{"compound": "TiAu2Ga", "space_group": "P4/mmm", "method": "r2SCAN-L", "remark": "doubtful: it includes the strain energy of another functional's geometry", "E_f [eV atom⁻¹]": -0.2}
{"compound": "Co₂PtNi₂Al₃", "space_group": "Pmm2, #25", "method": "MACE-MPA-0 (machine-learned potential)", "E_f [eV atom⁻¹]": -0.5}
{"compound": "TaTiNbMo₅", "space_group": "I4mm, #107", "method": "r²SCAN", "E_f [eV atom⁻¹]": -0.1}
{"compound": "KNaNb₂S₆", "space_group": "Cm, #8", "method": "GAM", "E_f [eV atom⁻¹]": -0.7}